{"formula": "Hf6CN5", "sg": "C2/m, No. 12", "xc": "r²SCAN", "density of states N(E) averaged over approximately E_F ± 0.4 eV [states/eV per atom]": 0.255}
{"formula": "(111) AuSn2 surface", "sg": "Fm-3m, No. 225", "case": "film thickness 7.7 Å", "xc": "revPBE", "remark": "doubtful", "density of states N(E) averaged over approximately E_F ± 0.2 eV [states/eV per atom]": 0.433}
{"formula": "PtCoFe6", "sg": "R-3m, No. 166", "case": "neutral platinum-site vacancy (VPt), 32-atom supercell", "xc": "GGA-PBEsol", "density of states N(E) averaged over approximately E_F ± 0.4 eV [states/eV per atom]": 0.780, "DOS spin polarization near E_F [%]": -23.00, "total spin magnetic moment of the cell [Bohr magnetons]": 70.89, "maximum local spin moment [Bohr magnetons]": 2.774}
{"formula": "TiMoN2", "sg": "P-6, No. 174", "case": "tungsten on the molybdenum site (WMo) (site 1 of 3), substitution level 1/9", "xc": "LDA", "density of states N(E) averaged over approximately E_F ± 0.4 eV [states/eV per atom]": 0.301}
{"formula": "zirconium nitride", "sg": "Cmcm, No. 63", "case": "ε_biaxial = -1.5%, strain plane (11-20)", "xc": "GGA-PBEsol", "density of states N(E) averaged over approximately E_F ± 0.4 eV [states/eV per atom]": 0.248}
{"formula": "(010) ordered Sb2S1.5Te1.5 surface", "sg": "C2/m, No. 12", "case": "film thickness 8.2 Å", "xc": "GGA-PBEsol", "ionization energy [eV]": 4.69}
{"formula": "(10-10) In5GaP6 surface", "sg": "P31m, No. 157", "case": "film thickness 6.2 Å", "xc": "GGA-PBE", "EA [eV]": 4.19}
{"formula": "(100) ordered Hf0.5Zr0.5O2 surface", "sg": "P21, No. 4", "case": "film thickness 10.1 Å", "xc": "AM05", "ionization energy [eV]": 6.84}